amorphous oxide of In and Ga in the atomic ratio 1:2, O atom (bonded to 1 In and 2 Ga; 2.54 Å from the defect) at interstitial H (charge -1; as H on metal; nearest metals Ga at 1.6 Å, Ga at 2.2 Å, Ga at 2.6 Å, In at 2.8 Å and Ga at 3.1 Å) by r²SCAN (remark: not checked against measurements; a learned potential made the glass; usually not the lowest form at this charge; without the cell's charged background, about 0.2 eV higher per unit of positive charge; with the core hole its sign may differ) => initial-state contribution to the O 1s binding energy shift from the average over O atoms in the defect-free film -0.27 eV, defect-induced initial-state shift in the O 1s binding energy of the same atom -0.04 eV